Simulation summary

1. chalcopyrite CdGeAs2, (110) facet, d_slab = 12.6 Å: PBE valence band maximum below the vacuum level 4.98 eV
2. In3P2As in P3m1, (11-20) surface, 10.5 Å film: MACE-MPA-0 (machine-learned potential) surface formation energy 0.52 J/m2
3. Mg3Zn5O8 in Cm, Ga substituting for Zn (site 2 of 4), 1 in 10: PBE substitution energy 0.02 eV
4. Heusler VMn2Al in Fm-3m, (110) surface, 4.1 Å film: r²SCAN (remark: doubtful) magnetization M 0.90 μB/atom
5. Zr4WC5 in R-3m, Ta substituting for Zr (site 1 of 2), 1 in 16: r²SCAN (remark: doubtful: it includes the strain energy of another functional's geometry) substitution energy 0.47 eV
6. Co6Pd in C2/m, (100) surface, 3.9 Å film: PBEsol surface formation energy 2.97 J/m2
7. monoclinic Ge1 Si3 Ti2 in C2, no. 5, (100) facet, d_slab = 8.4 Å: PBEsol work function φ 4.26 eV
8. tetragonal C1 N1 Sc2 in P4/mmm, no. 123, (110) facet, d_slab = 9.2 Å: PBE work function φ 4.12 eV